Computed values

PBEsol (partly with r2SCAN force constants) + T-matrix and Boltzmann transport gives Be_Hf in monoclinic hafnium dioxide (charge state -2, off-site Be (interstitial–vacancy-like), free-carrier scattering neglected, defect concentration 1×10²⁰ cm⁻³, directionally averaged) (remark: the same calculation in r2SCAN missed its lab check on dopants that give free carriers; the host's anharmonic force constants fit less well than usual) a lattice thermal conductivity at room temperature with defect scattering from the mass difference only of 12.2 W/mK. HSE06 (partly with r2SCAN force constants) + T-matrix and Boltzmann transport gives Al_Sn in tetragonal rutile stannic oxide (q = -1, defect density 1×10²⁰ cm⁻³, without phonon-carrier scattering, orientational average) (remark: the same calculation in r2SCAN missed its lab check on dopants that give free carriers) a lattice thermal conductivity at room temperature with defect scattering from the mass difference only of 41.4 W/mK. HSE06 (partly with r2SCAN force constants) + T-matrix and Boltzmann transport gives B_Al in zinc-blende aluminum arsenide (neutral charge state, defect density 1×10²⁰ cm⁻³) (remark: the same calculation in r2SCAN missed its lab check) a lattice thermal conductivity (T = 300 K, boundary mean free path Λb = 20 nm) of 7.50 W/mK, a lattice thermal conductivity (T = 300 K, boundary mean free path Λb = 100 nm) of 17.3 W/mK and a lattice thermal conductivity (T = 300 K, boundary mean free path Λb = 1000 nm) of 36.4 W/mK. r2SCAN + T-matrix and Boltzmann transport predicts that Li_C in 3C-silicon carbide (charge state +3, off-site Li (interstitial–vacancy-like), free-carrier scattering neglected, defect concentration 1×10²⁰ cm⁻³) (remark: this method missed its lab check on dopants that give free carriers; the defect's scattering is probably a little low; may not be converged in the phonon mesh) has a lattice thermal conductivity (T = 300 K, boundary mean free path Λb = 20 nm) of 27.5 W/mK, a lattice thermal conductivity (T = 300 K, boundary mean free path Λb = 100 nm) of 55.2 W/mK and a lattice thermal conductivity (T = 300 K, boundary mean free path Λb = 1000 nm) of 91.7 W/mK. PBEsol (partly with r2SCAN force constants) + T-matrix and Boltzmann transport gives Mo_Al in α-aluminium oxide [R-3c, #167] (charge state 0, 3 unpaired spins, defect concentration 1e20 cm⁻³, isotropic average) (remark: the same calculation in r2SCAN missed its lab check; leaves out scattering by the defect's spin or reorientation) a lattice thermal conductivity at room temperature with defect scattering from the mass difference only of 29.5 W/mK and a lattice thermal conductivity at room temperature with defect scattering from force-constant changes only of 33.3 W/mK. r2SCAN + T-matrix and Boltzmann transport predicts that Ir_Si in diamond cubic silicon (q = +1, no scattering by free electrons or holes) (remark: this method missed its lab check on dopants that give free carriers) has a κ_lat(300 K) at a defect concentration of 1×10¹⁷ cm⁻³ of 163 W/mK, a lattice thermal conductivity (LTC) with 1 × 10^18 defects/cm^3 at room temperature of 153 W/mK, a lattice thermal conductivity at room temperature for a defect concentration of 1 × 10¹⁹ cm⁻³ of 120 W/mK and a κph (T = 300 K, N_def = 1 × 10²⁰ cm⁻³) of 57.9 W/mK. HSE06 (partly with r2SCAN force constants) + T-matrix and Boltzmann transport predicts that Ca_Al in wurtzite aluminum nitride [P63mc, #186] (q = -1, defect density 1×10²⁰ cm⁻³, without phonon-carrier scattering, orientational average) (remark: the same calculation in r2SCAN missed its lab check on dopants that give free carriers) has a lattice thermal conductivity at room temperature with defect scattering from the mass difference only of 294 W/mK. r2SCAN + T-matrix and Boltzmann transport predicts that Fe_Ga in rhombohedral indium gallium zinc oxide (ZnInGaO4) [R3m, #160] (ordered structure, charge state +1, 4 unpaired electrons, phonon-carrier scattering neglected, defect concentration 1×10²⁰ cm⁻³, directionally averaged) (remark: this method missed its lab check on dopants that give free carriers; the defect's scattering is probably a little low; leaves out scattering by the defect's spin or reorientation; the change in the bonds probably reaches beyond the atoms calculated; the real, disordered material conducts heat much less well) has a lattice thermal conductivity at room temperature with defect scattering from force-constant changes only of 23.8 W/mK. r2SCAN + T-matrix and Boltzmann transport predicts that As_i in cubic diamond (carbon) (1 × 10^20 defects per cm^3, each with charge +1 and 2 unpaired electrons, no phonon scattering by free carriers) (remark: this method missed its lab check on dopants that give free carriers; leaves out scattering by the defect's spin or reorientation) has a lattice thermal conductivity (T = 300 K, boundary mean free path Λb = 20 nm) of 56.3 W/mK, a lattice thermal conductivity (T = 300 K, boundary mean free path Λb = 100 nm) of 130 W/mK and a lattice thermal conductivity (T = 300 K, boundary mean free path Λb = 1000 nm) of 209 W/mK. HSE06 (partly with r2SCAN force constants) + T-matrix and Boltzmann transport predicts that Hf_Ge in tetragonal germanium oxide (uncharged defects, mean over crystal directions) (remark: the same calculation in r2SCAN missed its lab check) has a κ_lat(300 K) at a defect concentration of 1×10¹⁷ cm⁻³ of 52.4 W/mK, a lattice thermal conductivity (LTC) with 1 × 10^18 defects/cm^3 at room temperature of 52.0 W/mK, a lattice thermal conductivity at room temperature for a defect concentration of 1 × 10¹⁹ cm⁻³ of 49.4 W/mK, a κph (T = 300 K, N_def = 1 × 10²⁰ cm⁻³) of 37.5 W/mK and a lattice thermal conductivity κL (300 K, 1e21 defects/cm³) of 17.6 W/mK. PBEsol (partly with r2SCAN force constants) + T-matrix and Boltzmann transport gives P_Sb in cubic gallium antimonide (neutral charge state, defect density 1×10²⁰ cm⁻³) (remark: the same calculation in r2SCAN missed its lab check; the host's gap nearly or wholly closes in this functional) a lattice thermal conductivity (T = 300 K, boundary mean free path Λb = 20 nm) of 3.44 W/mK, a lattice thermal conductivity (T = 300 K, boundary mean free path Λb = 100 nm) of 7.05 W/mK and a lattice thermal conductivity (T = 300 K, boundary mean free path Λb = 1000 nm) of 14.0 W/mK. r2SCAN + T-matrix and Boltzmann transport gives a vacancy on O's site in α-Ga2O3 [R-3c] (neutral, 1e20 defects/cm³) (remark: this method missed its lab check; may not be converged in the phonon mesh; the change in the bonds probably reaches beyond the atoms calculated; a lower structure may have been missed; this charge state may not be the stable one) a κ_lat perpendicular to c at room temperature of 13.3 W/mK and a lattice contribution to the thermal conductivity in the c direction at room temperature of 15.1 W/mK. r2SCAN + T-matrix and Boltzmann transport gives Mo_Ga in wurtzite gallium(III) nitride [P63mc, #186] (q = +3, defect density 1×10²⁰ cm⁻³, without phonon-carrier scattering, orientational average) (remark: this method missed its lab check on dopants that give free carriers; the defect's scattering is probably a little low) a lattice thermal conductivity (T = 300 K, boundary mean free path Λb = 20 nm) of 14.9 W/mK, a lattice thermal conductivity (T = 300 K, boundary mean free path Λb = 100 nm) of 31.4 W/mK and a lattice thermal conductivity (T = 300 K, boundary mean free path Λb = 1000 nm) of 64.7 W/mK. r2SCAN + T-matrix and Boltzmann transport gives Ge_Al in cubic aluminum antimonide (1×10²⁰ cm⁻³ of defects in the +1 charge state, neglecting phonon-carrier scattering) (remark: this method missed its lab check on dopants that give free carriers) a lattice thermal conductivity at room temperature with defect scattering from the mass difference only of 47.5 W/mK. HSE06 (partly with r2SCAN force constants) + T-matrix and Boltzmann transport gives Cd_In in zinc-blende indium(III) phosphide [F-43m, #216] (1×10²⁰ cm⁻³ of defects in the -1 charge state, neglecting phonon-carrier scattering) (remark: the same calculation in r2SCAN missed its lab check on dopants that give free carriers; the defect's scattering is probably a little low) a lattice thermal conductivity at room temperature with defect scattering from force-constant changes only of 48.9 W/mK. HSE06 (partly with r2SCAN force constants) + T-matrix and Boltzmann transport gives Er_Ga in zinc-blende gallium(III) arsenide [F-43m, #216] (neutral charge state, defect density 1×10²⁰ cm⁻³) (remark: the same calculation in r2SCAN missed its lab check; from a small supercell, whose images affect the defect strongly) a lattice thermal conductivity at room temperature with defect scattering from the mass difference only of 30.3 W/mK and a lattice thermal conductivity at room temperature with defect scattering from force-constant changes only of 24.3 W/mK. r2SCAN + T-matrix and Boltzmann transport gives C_O in wurtzite zinc(II) oxide (charge state 0, 2 unpaired spins, defect concentration 1e20 cm⁻³, isotropic average) (remark: this method missed its lab check; leaves out scattering by the defect's spin or reorientation; the change in the bonds probably reaches beyond the atoms calculated) a lattice thermal conductivity (T = 300 K, boundary mean free path Λb = 20 nm) of 10.0 W/mK, a lattice thermal conductivity (T = 300 K, boundary mean free path Λb = 100 nm) of 18.4 W/mK and a lattice thermal conductivity (T = 300 K, boundary mean free path Λb = 1000 nm) of 27.6 W/mK. HSE06 (partly with r2SCAN force constants) + T-matrix and Boltzmann transport predicts that Br_O in rock-salt magnesia (1×10²⁰ cm⁻³ of defects in the +1 charge state, neglecting phonon-carrier scattering) (remark: the same calculation in r2SCAN missed its lab check on dopants that give free carriers) has a lattice thermal conductivity at room temperature with defect scattering from the mass difference only of 45.5 W/mK. r2SCAN + T-matrix and Boltzmann transport predicts that C_B in zinc-blende boron phosphide (1×10²⁰ cm⁻³ of defects in the +1 charge state, neglecting phonon-carrier scattering) (remark: this method missed its lab check on dopants that give free carriers) has a lattice thermal conductivity at room temperature with defect scattering from the mass difference only of 472 W/mK and a lattice thermal conductivity at room temperature with defect scattering from force-constant changes only of 448 W/mK. r2SCAN + T-matrix and Boltzmann transport gives Ti on Si's site in β-Si3N4 [P63/m] (neutral, averaged over directions) (remark: this method missed its lab check; this method makes the pure crystal's conductivity far too high) a κ_lat(300 K) at a defect concentration of 1×10¹⁷ cm⁻³ of 205 W/mK, a lattice thermal conductivity (LTC) with 1 × 10^18 defects/cm^3 at room temperature of 202 W/mK, a lattice thermal conductivity at room temperature for a defect concentration of 1 × 10¹⁹ cm⁻³ of 179 W/mK, a κph (T = 300 K, N_def = 1 × 10²⁰ cm⁻³) of 107 W/mK and a lattice thermal conductivity κL (300 K, 1e21 defects/cm³) of 43.6 W/mK. r2SCAN + T-matrix and Boltzmann transport gives Y_In in cubic indium(III) arsenide [F-43m, #216] (neutral charge state, defect density 1×10²⁰ cm⁻³) (remark: this method missed its lab check; the host's gap nearly or wholly closes in this functional) a lattice thermal conductivity (T = 300 K, boundary mean free path Λb = 20 nm) of 2.83 W/mK, a lattice thermal conductivity (T = 300 K, boundary mean free path Λb = 100 nm) of 5.40 W/mK and a lattice thermal conductivity (T = 300 K, boundary mean free path Λb = 1000 nm) of 9.25 W/mK. HSE06 (partly with r2SCAN force constants) + T-matrix and Boltzmann transport predicts that Sb_Ge in zinc-blende GeSi [F-43m, #216] (ordered structure, +1 charge state, defect concentration 1×10²⁰ cm⁻³, electron-phonon scattering neglected) (remark: the same calculation in r2SCAN missed its lab check on dopants that give free carriers; the real, disordered material conducts heat much less well) has a lattice thermal conductivity at room temperature with defect scattering from the mass difference only of 82.7 W/mK and a lattice thermal conductivity at room temperature with defect scattering from force-constant changes only of 124 W/mK.